Simulation summary

We ran rev-vdW-DF2 on Si₂H₆ on CO-covered, Si-terminated Mo₃Si(110) (CO coverage 3.0 nm⁻²) (lateral cell area: 1.35 nm²) (remark: an adsorbate has partly split) and found that its nearest-neighbour Si_ads–Mo_surf distance is 2.56 Å, its shortest bond from adsorbate Si to surface Si is 2.46 Å, its nearest-neighbour H_ads–Mo_surf distance is 1.84 Å, its nearest-neighbour H_ads–Si_surf distance is 1.75 Å, its longest silicon-hydrogen bond length in the adsorbate is 1.67 Å and its Si–Si bond length in the adsorbate is 2.79 Å.